aq. reaction producing H$_{2}$O + SiF$_{2}$(OH)(OOH) from H$_{2}$O$_{2}$ + SiF$_{2}$(OH)$_{2}$, undissociated solutes at 1 mol L⁻¹ in pure water, no explicit solvent molecules by ωB97M-V/C-PCM//B3LYP-D4 (remark: checked against only a few measurements) => ΔG$_{rxn}$ at 25 °C 34.5 kJ mol⁻¹
the aqueous reaction S(O)2(OH)(OOH) + GeH(GeH3)3 → H2SO4 + Ge(OH)(GeH3)3, undissociated molecules at 1 mol/L in pure water, no explicit solvent by ωB97M-V/SMD//B3LYP-D4 (remark: checked against only a few measurements) => ΔG$_{rxn}$ at 25 °C -370.5 kJ mol⁻¹, reaction energy (electronic, no ZPE or thermal corrections) -375.1 kJ mol⁻¹
transformation of Sn(OH)(CH$_{3}$)$_{2}$(OSn(OH)$_{2}$(CH$_{3}$)) into SnCl(OH)(CH$_{3}$)$_{2}$ and Sn(OH)$_{3}$(CH$_{3}$) by reaction with HCl under aqueous conditions, undissociated solutes at 1 mol L⁻¹ in pure water, no explicit solvent molecules by ωB97M-V/SMD//B3LYP-D4 (remark: checked against only a few measurements) => ΔG$_{rxn}$ at 25 °C -78.4 kJ mol⁻¹, reaction energy (electronic, no ZPE or thermal corrections) -64.0 kJ mol⁻¹
aq. reaction producing SiH$_{3}$(OH) + TiF(OH)(OSiH$_{3}$)$_{2}$ from HF + Ti(OH)(OSiH$_{3}$)$_{3}$, undissociated solutes at 1 mol L⁻¹ in pure water, no explicit solvent molecules by ωB97M-V/SMD//B3LYP-D4 (remark: checked against only a few measurements; the continuum hydrates HF too weakly) => ΔG$_{rxn}$ at 25 °C -30.3 kJ mol⁻¹, reaction energy (electronic, no ZPE or thermal corrections) -28.5 kJ mol⁻¹
the aqueous reaction HOCl + GeH(SiH3)3 → HCl + GeH(SiH3)2(OSiH3), undissociated molecules at 1 mol/L in pure water, no explicit solvent by LC-ωPBE-D3(BJ)/SMD//B3LYP-D4 (remark: checked against only a few measurements) => ΔG$_{rxn}$ at 25 °C -322.8 kJ mol⁻¹
the aqueous reaction H2O + Si(OH)3(SiF3) → SiHF3 + Si(OH)4, undissociated molecules at 1 mol/L in pure water, no explicit solvent by PBE0-D3(BJ)/SMD//B3LYP-D4 (remark: checked against only a few measurements) => ΔG$_{rxn}$ at 25 °C -120.6 kJ mol⁻¹
transformation of Hf(OH)$_{3}$(OHfF$_{2}$(OH)) into HfF$_{2}$(OH)(OOH) and Hf(OH)$_{4}$ by reaction with H$_{2}$O$_{2}$ under aqueous conditions, undissociated solutes at 1 mol L⁻¹ in pure water, no explicit solvent molecules by DLPNO-CCSD(T)/CBS//B3LYP-D4 plus ωB97M-V/SMD solvation (remark: checked against only a few measurements) => ΔG$_{rxn}$ at 25 °C 9.1 kJ mol⁻¹
aq. reaction producing SiHF(NH$_{2}$)$_{2}$ + H$_{2}$ from HF + SiH$_{2}$(NH$_{2}$)$_{2}$, undissociated solutes at 1 mol L⁻¹ in pure water, no explicit solvent molecules by DLPNO-CCSD(T)/CBS//B3LYP-D4 plus ωB97M-V/SMD solvation (remark: checked against only a few measurements; the continuum hydrates HF too weakly) => ΔG$_{rxn}$ at 25 °C -130.3 kJ mol⁻¹
the aqueous reaction H2O + Zn(OH)(SeH)(H2O)2 → Zn(OH)2(H2O)2 + SeH2, undissociated molecules at 1 mol/L in pure water, no explicit solvent by ωB97M-V/C-PCM//B3LYP-D4 (remark: checked against only a few measurements) => ΔG$_{rxn}$ at 25 °C 69.5 kJ mol⁻¹
aq. reaction producing Si(OH)$_{2}$(NH$_{2}$)(OOH) + SiH$_{3}$(OH) from Si(OH)$_{2}$(NH$_{2}$)(OSiH$_{3}$) + H$_{2}$O$_{2}$, undissociated solutes at 1 mol L⁻¹ in pure water, no explicit solvent molecules by PBE0-D3(BJ)/SMD//B3LYP-D4 (remark: checked against only a few measurements) => ΔG$_{rxn}$ at 25 °C 27.0 kJ mol⁻¹
the aqueous reaction HF + [SiF3(OAl(OH)3)]⁻ → SiF4 + [Al(OH)4]⁻, undissociated molecules at 1 mol/L in pure water, no explicit solvent by LC-ωPBE-D3(BJ)/SMD//B3LYP-D4 (remark: checked against only a few measurements; the continuum hydrates HF too weakly; continuum solvation is poor at so high a charge) => ΔG$_{rxn}$ at 25 °C 33.4 kJ mol⁻¹
aq. reaction producing H$_{2}$O + GeF(SiH$_{3}$)$_{3}$ from HF + Ge(OH)(SiH$_{3}$)$_{3}$, undissociated solutes at 1 mol L⁻¹ in pure water, no explicit solvent molecules by LC-ωPBE-D3(BJ)/SMD//B3LYP-D4 (remark: checked against only a few measurements; the continuum hydrates HF too weakly) => ΔG$_{rxn}$ at 25 °C -30.7 kJ mol⁻¹
aqueous reaction NH2OH + H14Si9 (SMILES [SiH2]1[SiH]2[SiH2][SiH]3[SiH2][SiH]1[SiH2][SiH]3[SiH2]2) → H15NOSi9 (SMILES NO[Si]12[SiH2][SiH]3[SiH2][SiH]([SiH2][SiH]1[SiH2]3)[SiH2]2) + H2, undissociated solutes at 1 mol L⁻¹ in pure water, no explicit solvent molecules by ωB97M-V/SMD//B3LYP-D4 (remark: checked against only a few measurements) => ΔG$_{rxn}$ at 25 °C -30.7 kJ mol⁻¹, reaction energy (electronic, no ZPE or thermal corrections) -29.7 kJ mol⁻¹
aq. reaction producing Si(OH)$_{2}$(OCH$_{3}$)(OSiH$_{3}$) + H$_{2}$SO$_{4}$ from Si(OH)$_{2}$(CH$_{3}$)(OSiH$_{3}$) + S(O)$_{2}$(OH)(OOH), undissociated solutes at 1 mol L⁻¹ in pure water, no explicit solvent molecules by PBE0-D3(BJ)/SMD//B3LYP-D4 (remark: checked against only a few measurements) => ΔG$_{rxn}$ at 25 °C -342.6 kJ mol⁻¹
solution-phase reaction H$_{2}$O$_{2}$ + Sc(OH)$_{2}$(NHScF$_{2}$(H$_{2}$O))(H$_{2}$O) → ScF$_{2}$(OOH)(H$_{2}$O) + Sc(OH)$_{2}$(NH$_{2}$)(H$_{2}$O) (H2O solvent), undissociated solutes at 1 mol L⁻¹ in pure water, no explicit solvent molecules by PBE0-D3(BJ)/SMD//B3LYP-D4 (remark: checked against only a few measurements) => ΔG$_{rxn}$ at 25 °C -55.2 kJ mol⁻¹
aq. reaction producing SnF$_{4}$ + Sn(OH)$_{3}$(NH$_{2}$) from HF + Sn(OH)$_{3}$(NHSnF$_{3}$), undissociated solutes at 1 mol L⁻¹ in pure water, no explicit solvent molecules by LC-ωPBE-D3(BJ)/SMD//B3LYP-D4 (remark: checked against only a few measurements; the continuum hydrates HF too weakly) => ΔG$_{rxn}$ at 25 °C -5.1 kJ mol⁻¹